| Formula | Space group | Case | Functional | Vacuum work function [eV] |
|---|---|---|---|---|
| Ag2Au2In | C2/c | (11-3) slab | r2SCAN | 4.53 |